Within optB86b-vdW, Ge2SiN4 [Cc, no. 9] is found to have a conduction-band effective mass of 0.30 m0.
Within r2SCAN+D3(BJ), Sn5ZnO6 [Pmm2, no. 25] (uniaxially strained by +2% along [010]) is found to have a conduction-band effective mass of 0.41 m0.
PbFe2ZrO6 [R3, no. 146] was studied in SevenNet-0 (machine-learned potential), where its mean atomic volume equals 12.5 Å3/atom.
Within DFT-PBE, a 2D sheet of WSe2 (+3% equibiaxial in-plane strain) is found to have an electron affinity of 4.02 eV.
Within DFT-HSE06, YInN2 [R-3m, no. 166] is found to have a theoretical direct band gap of 3.086 eV.
Ge5SiN8 [R-3m] (-3.6% uniaxial strain along [1-100]) was studied in DFT-PBEsol (remark: doubtful: two programs disagree under PBEsol), where its total energy per atom referenced to zero strain equals 18.93 meV atom⁻¹.
Within PET-OMat-S (machine-learned potential), CoPtSi2 [Pmc21] (+2.25% shear strain between [100] and [010]) is found to have a total energy per atom referenced to zero strain of 2.426 meV atom⁻¹ and a shear stress τ of 2.580 GPa.
BiTiO3 [Pm-3m, no. 221] was studied in PET-OMat-S (machine-learned potential), where its mean atomic volume equals 12.5 Å3/atom.
Within WC, Y2GeSiO7 [Cm, no. 8] (ε = +2% along [001], all other strain components zero) is found to have a conduction-band effective mass of 0.47 m0.
CdAsTe3 [C2/m, no. 12] was studied in PBE+D3(BJ) (remark: doubtful), where its DOS near EF (about ±0.2 eV) equals 0.223 states/eV per atom.
Within GLLB-SC, α-quartz GeO2 [P3221, no. 154] is found to have a conduction-band effective mass of 0.46 m0.
Within DFT (LDA), rock-salt GeSe [Fm-3m] is found to have a Hill-averaged shear modulus GH of 50.24 GPa, a Hill-averaged Young's modulus of 121.7 GPa, a second-order elastic constant C11 of 196.6 GPa, a second-order elastic constant C12 of 7.10 GPa, a second-order elastic constant C44 of 31.91 GPa and a polycrystalline Poisson's ratio ν (Hill average) of 0.211.
cubic AlP (ε_biax = -1% in the (001) plane) was studied in DFT-PBE, where its total energy per atom referenced to zero strain equals 1.659 meV atom⁻¹ and its mean in-plane stress σ∥ (positive = tensile) equals -1.285 GPa.
Ga3AlP3As [R3m] (-1.5% biaxial strain in the (11-20) plane) was studied in GFN1-xTB (tight binding), where its mean atomic volume equals 21.9 Å3/atom.
MgZn2O3 [P3m1, no. 156] (ε_biax = +0.75% in the (0001) plane) was studied in vdW-DF-cx, where its total energy per atom referenced to zero strain equals 0.874 meV atom⁻¹ and its mean in-plane stress σ∥ (positive = tensile) equals 1.592 GPa.
ordered Hf1.5Zr1.5N2 [Cm, no. 8] (ε = +2% along [001], all other strain components zero) was studied in DFT-PBEsol, where its average nearest-neighbor distance equals 2.260 Å, its distance from zirconium to the closest atom in its first coordination shell equals 2.276 Å and its maximum first-shell Zr–neighbour separation r_max equals 2.329 Å.
CuInBr4 [C2/m, no. 12] (P = 1.5 GPa) was studied in PBE+D3(BJ), where its unit-cell edge length a equals 12.18 Å, its cell parameter along the b axis equals 3.843 Å, its lattice constant c equals 6.572 Å, its mass density equals 5.472 g/cm^3, its average nearest-neighbor distance equals 2.644 Å and its distance from indium to the closest atom in its first coordination shell equals 2.634 Å.
Within PBEsol+U, Cd3MgS3Se [R3m, no. 160] is found to have a one-third of the trace of the high-frequency dielectric tensor of 5.917 and a polarization-averaged long-wavelength refractive index of 2.433.
When SrTiO3 (Pm-3m) at ambient pressure is measured, the band gap is 3.2 eV (bulk). tausonite (SrTiO3) (P = 10 GPa) was studied in GW (G₀W₀@PBE), where its theoretical energy gap equals 3.44 eV.
Within rigid-ion Morse (force field), inverse spinel Zn2SnO4 [Imma, no. 74] is found to have a mean atomic volume of 11.3 Å3/atom.
Within PW91, Pt2CoCu9 [P4/mmm] is found to have a mean atomic volume of 12.5 Å3/atom.
TaNbO5 [C2/m, no. 12] (P = 3 GPa) was studied in DFT-PBEsol, where its maximum first-shell O–neighbour separation r_max equals 2.156 Å and its volume change equals -1.336 %.
Experiment gives unstrained GaAs0.5Sb0.5 (alloy, F-43m) a band gap of 0.81 eV. Ga2AsSb [P3m1] (+3% biaxial strain in the (0001) plane, other dimensions held) was studied in PBE+D3(BJ), where its theoretical energy gap equals 0.00 eV.
Ge3SnSe2Te2 [Pmmm, no. 47] was studied in DFT-PBE, where its theoretical energy gap equals 0.00 eV.
Within GFN1-xTB (tight binding), NbSi6C7 [R3m, no. 160] is found to have a DOS near EF (about ±0.4 eV) of 0.250 states/eV per atom.
ordered MoS0.5Se1.5 [Pmn21, no. 31] (under biaxial strain of -2.4% in the (001) plane, other dimensions fixed) was studied in r2SCAN+D3(BJ), where its average nearest-neighbor distance equals 2.446 Å, its distance from sulfur to the closest atom in its first coordination shell equals 2.384 Å and its maximum first-shell S–neighbour separation r_max equals 2.389 Å.
ordered Cs0.5Rb1.5Se3 [Cm, no. 8] (ε_biax = -4.5% in the (001) plane) was studied in DFT-PBEsol, where its conduction-band effective mass equals 0.46 m0.
Experimentally, unstrained ZnS (phase not stated) has a hole mass of 0.58 m_e (300 K, zincblende and wurtzite not distinguished). Within DFT-PBE, 8H-ZnS (ε_biax = -2% in the (0001) plane) is found to have a hole effective mass (harmonic mean over directions) of 0.426 m0, a total energy per atom referenced to zero strain of 8.387 meV atom⁻¹ and a mean in-plane stress σ∥ (positive = tensile) of -3.121 GPa.
mullite-type Bi2Al4O9 (ε_biax = +2% in the (001) plane) was studied in PBE0@PBE, where its theoretical energy gap equals 4.84 eV.
YAlSe3 [R-3c, no. 167] was studied in DFT-PBEsol, where its total energy with respect to the Imma structure equals 15.78 meV atom⁻¹.
Zr4CdAlC2 [P-6m2, no. 187] was studied in MACE-MPA-0 (machine-learned potential), where its Hill-averaged shear modulus GH equals 58.61 GPa, its Hill-averaged Young's modulus equals 149.4 GPa, its second-order elastic constant C11 equals 213.9 GPa, its second-order elastic constant C12 equals 84.83 GPa, its second-order elastic constant C13 equals 62.60 GPa and its second-order elastic constant C33 equals 160.4 GPa.
Ta3W2C5 [R-3m, no. 166] (ε_biax = +3% in the (0001) plane) was studied in DFT-r2SCAN, where its DOS near EF (about ±0.2 eV) equals 0.391 states/eV per atom, its total energy per atom referenced to zero strain equals 37.77 meV atom⁻¹ and its mean in-plane stress σ∥ (positive = tensile) equals 17.70 GPa.